## amorphous In-Ga-Zn-O (In:Ga:Zn = 1:3:2), O atom (neighbours Zn at 1.96 Å (which has 4 O), Ga at 1.98 Å (6 O), In at 2.19 Å (5 O), Zn at 2.28 Å (5 O)), pristine structure from quench run 1, 1 eV line broadening, absolute energy scale set by the measured peak of ZnO
r²SCAN with a full core hole results
remark: not checked against measurements; a learned potential made the glass
peak cross-section of the O K-edge absorption (1st of 3 peaks): 1.22 Mb
peak cross-section of the O K-edge absorption (2nd of 3 peaks): 0.75 Mb
peak cross-section of the O K-edge absorption (3rd of 3 peaks): 0.71 Mb

## monoclinic ZrO2 (P21/c), interstitial O, charge +1, spin 1/2, about C1 symmetry, nucleus: Zr with 8 O at 2.07 to 2.59 Å, 2.59 Å from the atom with the most spin
r²SCAN on HSE06 geometries results
remark: this charge is never the stable one
quadrupole coupling eQVzz/h of ⁹¹Zr: -26.1 MHz
net spin on the atom (in its Voronoi cell): -0.004 electrons

## clean Mo(110), bis(ethylcyclopentadienyl)ruthenium adsorbed on a full inhibitor layer of pyridine (bound by pyridine → C5H4N* + ½ H2; 4.6 per nm²), cell footprint 1.54 nm²
rev-vdW-DF2//r²SCAN+rVV10 results
remark: not checked against measurements
molecular adsorption energy (negative if bound): -0.66 eV

## bare W(110), MoCl5 adsorbed on a full inhibitor layer of trimethoxy(propyl)silane (bound by Si(nPr)(OMe)3 → SiC5H13O2* + CH2O* + ½ H2; 2.0 per nm²), less one molecule per cell,, 1.48 nm² cell
r²SCAN+rVV10 results
remark: the reference layer relaxed to a lower form
shortest distance from the molecule's Cl to the surface's W: 2.43 Å
shortest distance from the molecule's Mo to the surface's W: 2.58 Å
height of the precursor's Mo above the undisturbed layer's top heavy atom: -3.0 Å
net Bader charge of the adsorbed molecule: -1.94 e

## gaseous PtO
r²SCAN-D4//PBE0-D3(BJ) results
energy of the broken-symmetry singlet relative to the triplet: 30.4 kJ/mol

## a-In-Zn-O (cation ratio In:Zn = 2:1), O atom (bonded to 2 In and 2 Zn; 2.78 Å from the defect) at interstitial H (charge -1; as a hydroxyl; nearest metals Zn at 2.2 Å, In at 2.6 Å, Zn at 2.9 Å, In at 3.1 Å and In at 3.1 Å)
r²SCAN results
remark: such values missed their lab check; a learned potential made the glass; the structure isn't a minimum in HSE06; it may ionize in a larger cell; metals trap two of the electrons, and in HSE06 such forms are almost never as stable as charge +1; includes a lasting rearrangement of the glass; the sign means little, as η is near 1
quadrupole coupling C_Q of ¹⁷O: 1.39 MHz
field-gradient asymmetry η: 0.94

## Al(Me-amd)Cl* → Al(Me-amd)* + Cl* on the Al/Ir-terminated IrAl(110) surface, Me-amd: N,N'-dimethylacetamidinate
optB88-vdW//rev-vdW-DF2 results
remark: the same calculation in rev-vdW-DF2 missed its lab check
activation barrier from the adsorbed reactant: 0.54 eV

## HfZrO4 (Pc), Ga on Hf's site next to Si on Hf's site, polar orthorhombic phase, Hf and Zr in alternate (001) planes, charge -1, atom: Si with 4 O at 1.64 to 1.69 Å, part of the defect
PBEsol ΔSCF on r²SCAN geometries results
remark: such values missed their lab check; the frozen core may make Si's shifts 10 to 20% too large
core-level Si 2p binding-energy shift (relative to Si on Hf's site at charge 0): -0.37 eV

## Si40C44H60 model of a-SiC:H at 42 at% H, reaction Si-C + NH3 → Si-NH2 + H-C of one molecule with one Si-C bond, attack at Si in 4-fold C coordination, breaking a typical 1.91 Å bond to C, which has 1 H and 3 Si nearest neighbors and bond angles of 107°, 111° and 115° with that bond
rev-vdW-DF2 on r²SCAN+rVV10 geometries results
remark: barely checked against measurements; the glass is a bond-switching model; probably about 0.2 eV too low, to judge by coupled cluster on molecules
transition-state energy (relative to the free gas and the empty glass): 3.80 eV
activation barrier (from the molecule's lowest state beside the bond): 1.82 eV

## calcium- and silicon-codoped wurtzite Al0.67Sc0.33N, with 4.17% and 4.17% of cation sites occupied, respectively, σ = 0, single SQS configuration, Al28Sc16Si2Ca2N48
HSE06 results
longitudinal sound speed along c at open circuit: 8.73 km/s

## hydroxylated (101) face of α-cristobalite SiO2 with 4.9 OH nm⁻² present as single silanols, band of the wag of CH2 bonded to C and Si (one mode per cell) at the reacting site after the step O-H* + Si(nPr)Cl3 → O-Si(nPr)Cl2* + HCl, cell covering 1.6 square nanometres
PBEsol results
remark: such values missed their lab check in r2SCAN+rVV10; the product may have lower forms
harmonic wavenumber: 1169 cm-1

## TaCl5 adsorbed on a bare MgO(100) slab, coverage 0.71 × 10¹⁴ cm⁻², molecular state
r²SCAN+rVV10 results
remark: not checked against measurements; a bond of the surface opens
adsorption energy (negative if bound): -2.82 eV

## wet-etch step in which HF in water breaks the Si-O bond of the SiO2 cluster model Si(OSiH3)(OH)2-OSiH3, no further explicit waters, etchant at 1 mol/L, associative path
ωB97M-V/SMD//B3LYP-D4 results
remark: this method missed its lab check
Gibbs energy barrier at 25 °C (largest rise from the reactants or any minimum reached first): 98.6 kJ/mol
log10 of the Eyring rate per bond in s⁻¹ (25 °C, 1 mol/L of etchant): -4.5
log10 of the second-order Eyring rate constant per bond in L mol⁻¹ s⁻¹ (25 °C, dilute limit): -4.5

## Si46N32C26H28 model of a-SiCN:H at 21 at% H, reaction Si-N + HF → Si-F + H-N of one molecule with one Si-N bond, attack at Si bearing 1 H and 3 N, on one 1.79 Å bond picked for its low-lying product, the leaving N shared by 3 Si at 89° and 120° to the bond
PBE0-D3(BJ) on r²SCAN+rVV10 geometries results
remark: barely checked against measurements; the glass is a bond-switching model; this glass's gap and easiest reactions may be those of defects; probably about 0.2 eV too low, to judge by coupled cluster on molecules; the highest of 2 saddles
transition-state energy (relative to the free gas and the empty glass): 0.21 eV
activation barrier (from the molecule's lowest state beside the bond): 0.81 eV

## the reaction CH3CH2C(O)CHCCC* → CH3CHC(O)CHCCC* + H* on Ir(211)
optB88-vdW//rev-vdW-DF2 results
remark: not checked against measurements
reaction energy (each species adsorbed separately): -0.29 eV

## B3-type GaN with Dy at 33.3% cation-site occupancy, σ = 0, single SQS configuration, Ga32Dy16N48
HSE06 on r²SCAN+rVV10 geometries results
remark: not checked against measurements
energy relative to the wurtzite phase: 72.0 meV per formula unit

## silicon carbide (P63mc), Cu_Si at a 90° Si-core Shockley partial on the (0001) basal plane, 4H polytype, Burgers vector 1/3⟨1-100⟩, line along ⟨11-20⟩, glide plane (0001), core structure: glide set, with the double-period reconstruction, one defect per 12.3 Å of line
r²SCAN results
remark: this method missed its lab check in Si; the clean core has a lower form, which was corrected for
binding energy to the dislocation (positive if they attract, Fermi level at mid-gap, charge 0 at the core and -1 in the bulk): 2.45 eV
binding energy to the dislocation (positive if they attract, charge +1): 3.42 eV
binding energy to the dislocation (positive if they attract, charge 0): 2.79 eV
binding energy to the dislocation (positive if they attract, charge -1): 2.46 eV
binding energy to the dislocation (positive if they attract, charge -2): 1.70 eV

## gas-phase dissociative ionization e⁻ + Mo(NtBu)Br → Mo(NtBu)⁺ + Br + 2 e⁻
ωB97M-V//ωB97X-D3(BJ) results
remark: not checked against measurements
thermochemical threshold energy at 0 K: 10.30 eV

## gaseous TiF(NH3), name: amminefluorotitanium
B2GP-PLYP-D3(BJ)//ωB97X-D3(BJ) results
remark: not checked against measurements; spin-contaminated
anion vertical detachment energy: 0.49 eV

## shorted MIM capacitor with a wurtzite Al0.67Sc0.33N(0001) dielectric and Al(111) electrodes, 10 cation layers, ordered zigzag chains of the minority cation, mismatch taken up by straining the fcc Al, abrupt interfaces, no domain walls
r²SCAN+rVV10 results
remark: not checked against measurements; an electrode reconstructed
out-of-plane polarization in the film's middle as a share of the bulk's: 101 %

## tetragonal (P42/nmc) ZrO2 with Co on 6.25% of the cation sites and compensating vacancies on 3.12% of the O sites, stress-free, one quasi-random Zr30Co2O62 cell
HSE06 on r²SCAN+rVV10 geometries results
remark: the same calculation in r2SCAN+rVV10 missed its lab check
energy relative to the polar Pca21 phase: -10.3 meV per formula unit

## carbon (Fd-3m), substitutional O impurity (OC), lowest-energy structure taken separately for each charge
DD-r²SCAN results
remark: the spin is unsure
transition level above valence band (0/-1): 4.36 eV
pressure coefficient of the transition level's height above the valence band (0/-1): 4 meV/GPa
pressure coefficient of the transition level's depth below the conduction band (0/-1): 2 meV/GPa
experiment: C60 (Fm-3m): defect level below the conduction band 0.3 eV (film, for O, acceptor-like recombination centre)

## reaction Ti(CH3CH(CH3)O)3(NH3)* → Ti(CH3CH(CH3)O)3(NH2)* + H* on N/Ti-terminated TiN(100)
harmonic transition-state theory on r²SCAN+rVV10//rev-vdW-DF2 results
remark: the same calculation in rev-vdW-DF2 missed its lab check on barriers
log10 of the forward rate constant in s⁻¹ (200 °C): 7.5
log10 of the forward rate constant in s⁻¹ (300 °C): 8.3
log10 of the forward rate constant in s⁻¹ (400 °C): 8.9
log10 of the backward rate constant in s⁻¹ (300 °C, per site at unit coverages): -1.0

## single F atom on freestanding graphene with one C monovacancy
rev-vdW-DF2 on r²SCAN+rVV10 geometries results
remark: r2SCAN+rVV10 missed the one such barrier measured; only between two bound sites, not for getting free; partly strain, at r2SCAN+rVV10's lattice constant
barrier to pass through the sheet from where it lands: 3.05 eV

## the gas-phase dissociative ionization e⁻ + POBr3 → POBr2 + Br⁺ + 2 e⁻
B2GP-PLYP-D3(BJ)//ωB97X-D3(BJ) results
remark: not checked against measurements
thermochemical threshold energy at 0 K: 14.45 eV

## InGaZnO4 (amorphous, low density, 4.75 g/cm³), In atom (neighbours O at 1.99, 2.05, 2.09 and 2.11 Å; nearest metal In at 3.21 Å; 3.85 Å from the defect) at interstitial H (charge +1; as a hydroxyl; nearest metals Ga at 2.4 Å, In at 2.7 Å, Ga at 3.3 Å, Zn at 3.5 Å and Ga at 3.7 Å)
r²SCAN ΔSCF results
remark: not checked against measurements; a learned potential made the glass; without the cell's charged background, about 0.2 eV higher per unit of positive charge
core-level In 3d binding-energy shift (relative to its element's mean in the defect-free film): 0.20 eV

## alpha-silicon nitride, substitutional Hf impurity at the Si site (HfSi), 6c site, 4-fold coordinated by nitrogen, average site–N distance 1.74 Å
HSE06 results
zero phonon line (hole capture at charge -1): 5.23 eV
relaxation energy (hole capture at charge -1): 1.04 eV
mean phonon energy (hole capture at charge -1): 83 meV
lower bound on the Huang Rhys factor (hole capture at charge -1): 12.5
classical barrier to nonradiative capture (hole capture at charge -1): 4.24 eV
emission peak if radiative (hole capture at charge -1): 4.19 eV

## amorphous In-Ga oxide (In:Ga = 1:2), O atom (bonded to 1 In and 2 Ga; 3.95 Å from the defect) at an O vacancy (charge 0; the missing O was bonded to 1 In and 3 Ga; nearest metals In at 1.8 Å, Ga at 1.9 Å, Ga at 2.3 Å, Ga at 2.3 Å and Ga at 3.2 Å)
r²SCAN results
remark: such values missed their lab check; a learned potential made the glass
quadrupole coupling C_Q of ¹⁷O: 3.03 MHz
field-gradient asymmetry η: 0.52

## gas-phase dissociation Ru(acac)(CO) → Ru(CO) + acac, acac: acetylacetonato
B2GP-PLYP-D3(BJ)//ωB97X-D3(BJ) results
remark: not checked against measurements
bond dissociation energy at 0 K: 3.90 eV

## one Ru atom adsorbed on two Co monolayers grown pseudomorphically on Cu(111)
PBEsol results
remark: the added element's arrangement is assumed
distance to the nearest Co atom (at its lowest site): 2.30 Å
height above the clean surface's outermost atom (at its lowest site): 1.72 Å
Bader charge (at its lowest site): -0.11 e
magnitude of its Hirshfeld spin moment (at its lowest site): 1.78 μB
energy in the hcp hollow less that in the fcc hollow: -0.083 eV

## a 5-layer stack of WS2 in AbA CaC AcA CaC AbA stacking, sites lettered from the bottom, anions in capitals
rev-vdW-DF2 with spin-orbit coupling results
remark: not checked against measurements
calculated band gap: 1.0 eV

## La substituting for Hf in a TiN(001)/monoclinic HfO2(010)/TiN(001) stack, interface 1, 2.8 Å from the electrode's outer plane, site bound to 7 O, 9.4×10¹³ /cm²
LAK results
remark: one site in one model
number of Bader electrons that the electrode gains from the defect: -0.43
Bader charge of the La atom: 2.16 e